First-principles data

- SiCl4 on Co/Si-terminated CoSi2(110): rev-vdW-DF2 (remark: this method missed its lab check on binding energies) G_ads (harmonic), 10 Pa, 200 °C 0.75 eV, G_ads (harmonic), 10 Pa, 300 °C 0.98 eV, G_ads (harmonic), 10 Pa, 400 °C 1.20 eV
- amorphous Al2O3 with 7.2 OH/nm², MoCl5 adsorbed on a full inhibitor layer of dichlorodimethylsilane (bound by SiMe2Cl2 + H* → SiC2H6Cl* + HCl; 3.6 per nm²), less one molecule per cell,, simulation cell cross-section 1.11 nm²: r²SCAN+rVV10 (remark: one patch of a glass that a learned potential made; the slab has a lower form) nearest-neighbor distance from the molecule's Cl to surface H 2.34 Å, vertical distance of the precursor's Mo above the undisturbed layer's highest heavy atom 0.3 Å, adsorbate net charge from Bader analysis -0.01 e
- ZrO2 in the polar orthorhombic Pca2_1 phase, (111)-oriented layer strained biaxially by -1%, whole-crystal polarization flip by way of the tetragonal polymorph: DFT-LDA (remark: not checked against measurements) polarization switching barrier 38.4 meV per formula unit, half of the polarisation reversal 2P_s along the c-axis 58.5 μC/cm2
- low-density a-InGaZnO4 model with ρ = 5.24 g·cm⁻³, O atom (bonded to 1 In, 1 Ga and 1 Zn at 1.82 to 2.05 Å) (the higher in coupling of 2 such), pristine structure from quench run 5: r²SCAN with semicore states (remark: such values missed their lab check; a learned potential made the glass) ¹⁷O quadrupolar coupling constant C_Q 5.49 MHz
- gaseous Ta(NEt)Cl3, name: trichloro(ethylimido)tantalum: ωB97X-D3(BJ) Ta–N distance 1.737 Å, distance from the tantalum centre to a ligand chlorine atom 2.295 Å, chlorine–tantalum–chlorine angle 112 °, chlorine–tantalum–nitrogen angle 107 °
- reaction [Bi(H2O)8]³⁺ + CH2N5⁻ ⇌ [Bi(CH3N5)(OH)(H2O)4]²⁺ + 3 H2O in aqueous solution, ligand, in any protonation state: 5-aminotetrazolate: PBE0-D3(BJ)/SMD//B3LYP-D4 with 12 explicit outer waters (remark: the same calculation in ωB97M-V/SMD missed its lab check; the method's mean absolute error on like measurements is 2.2 log units) log10 K_assoc at T = 25 °C 4.6
- GaMe3 adsorbed on bare α-quartz SiO2(0001), closed by siloxane bridges, associative (non-dissociative) adsorption at 0.70 nm⁻²: r²SCAN+rVV10 adsorption-induced deformation energy of the surface 0.02 eV, E_def(adsorbate) 0.03 eV, E_int between the deformed adsorbate and surface -0.54 eV, nonlocal correlation contribution to the adsorption energy (dispersion) -0.30 eV
- cubic calcium fluoride, tantalum interstitial (Ta_i): r2SCAN meta-GGA (remark: this charge state isn't settled) d_min(Ta–F), q = -1 2.14 Å
- a-InGaZnO (In:Ga:Zn = 3:1:1), O atom (bonded to 4 In; 3.51 Å from the defect) at interstitial H (charge -1; as a hydroxyl; nearest metals In at 2.5 Å, Zn at 2.7 Å, In at 2.7 Å, In at 2.8 Å and In at 3.1 Å): LAK on r²SCAN geometries (remark: such values missed their lab check; a learned potential made the glass; it may ionize in a larger cell; metals trap two of the electrons, and in HSE06 such forms are almost never as stable as charge +1; includes a lasting rearrangement of the glass) ¹⁷O quadrupolar coupling constant C_Q -2.68 MHz
- (100) silicon with a 2×1 dimer reconstruction and every dimer atom singly H-terminated, etch step F2(g) → F (on a further Si and a further Si) + F (on the site's neighbour Si), with the surface's Si-Si parted (the first reaction of F2 near the Si-Si back bond of (*Si)2(*SiH)SiH; biaxially strained by +2%), supercell cross-section 1.23 nm²: HSE06-D3(BJ)//r²SCAN+rVV10 (remark: its k-points omit Γ, so the gap may be too wide) theoretical pre-reaction bandgap of the thin slab with surface states 2.08 eV, slab valence band maximum (VBM) including surface states, relative to vacuum, before reaction -5.67 eV, lowest unoccupied level of the slab relative to the vacuum level before reaction -3.59 eV, theoretical band gap of the thin slab with adsorbed products, including surface states 1.68 eV
- reaction CFClBr2(g) + e⁻ → CFBr2⁺(g) + Cl(g) + 2e⁻: PBE0-D3(BJ)//ωB97X-D3(BJ) Eth (thermochemical, 0 K) 11.12 eV
- Al(EtCp)I adsorbed on Al/Co-terminated CoAl(110): rev-vdW-DF2 net QTAIM charge on the adsorbate -0.39 e, adsorption-induced work function change at a coverage of one adsorbate per 0.91 nm² -0.36 eV, highest harmonic vibrational frequency of the adsorbate 3037 1/cm
- atomic H adsorbed on AlN(10-10), with one NH2 on each top Al and one H on each top N, at an adsorbate coverage of 1.08 per square nanometre: rev-vdW-DF2//r²SCAN+rVV10 (remark: not checked against measurements; a self-trapped state could be lower) E_slab+ads − E_slab − E_ads,free -0.90 eV, binding energy relative to ½ H2 (negative = more stable than ½ H2) 1.53 eV
- gaseous Hf(MeCp), name: (methylcyclopentadienyl)hafnium: ωB97M-V//ωB97X-D3(BJ) (remark: a ground state's spin is unsure; spin-contaminated) energy change of the cation on relaxation from the neutral geometry -0.04 eV
- e + BH3(THF) → BH2(THF) + H⁻ (dissociative attachment, gas phase), thf: tetrahydrofuran: r²SCAN-D4//ωB97X-D3(BJ) (remark: not checked against measurements) Eth (thermochemical, 0 K) 3.42 eV
- first transition state in the aqueous cleavage of the Si-O bond of SiH-O at a corner of the cage Si4O6, whose other corners bear H (a cluster model of hydrogen silsesquioxane) by HF with H3O⁺, 3 further explicit waters, etchant at 1 mol/L, its parts already together, associative path; at this point: Si-F forms and H transfer: B3LYP-D4/C-PCM silicon–oxygen separation along the bond to the leaving group 1.671 Å, magnitude of the unstable-mode frequency 137 1/cm, length of the forming Si–F bond 2.270 Å, angle between the forming bond and the leaving-group bond 83 °